DFT results

Calculations on a vanadium-for-Ga substitution in ZnGaInO4 (space group P2/m) (Ga and Zn ordered in rows, charge +2, atom: Zn with 5 O at 1.96 to 2.27 Å, 3.4 Å from the defect) with HSE06 ΔSCF on r2SCAN geometries (remark: such values missed their lab check, which had only other elements) yield a Zn 2p core-level binding energy shift from the defect-free crystal of 0.85 eV.